Simulation summary

| compound | space group | system | functional | remark | specific surface energy [J/m^2] |
|---|---|---|---|---|---|
| Ni3MnO6 | R3 | (10-14) surface | r2SCAN | may be polar | 1.53 |
| beryllium difluoride | P-1, triclinic | (001) slab | r²SCAN+rVV10 | - | 0.52 |
| La3CBi | Pnma, orthorhombic | (101) slab | r2SCAN | - | 0.76 |
| indium sesquioxide | R-3, rhombohedral | (0001) slab | r2SCAN | - | 1.42 |
| Si2OTeF4 | Cmcm, orthorhombic | (010) slab | r²SCAN+rVV10 | - | 0.13 |
| ilmenite-type calcium metaplumbate | R-3, rhombohedral | (01-12) slab | r2SCAN | - | 0.95 |
| NaCaPt6Ag2B2 | P6/mmm, hexagonal | (0001) slab | r2SCAN | - | 1.15 |
| CaYGaGeO6 | Pm, monoclinic | (121) slab | r2SCAN | - | 1.38 |
| Sc3C2Cl | P-3m1, trigonal | (0001) slab | r²SCAN+rVV10 | - | 0.76 |
| Ti7F27 | P1, triclinic | (011) slab | r²SCAN+U+rVV10 | may be polar | 0.27 |
| HfTaAuN | P-3m1, trigonal | (0001) slab | r2SCAN | - | 1.08 |
| Sr5CaCu12Si6Se24 | C2, monoclinic | (100) slab | r2SCAN | - | 0.68 |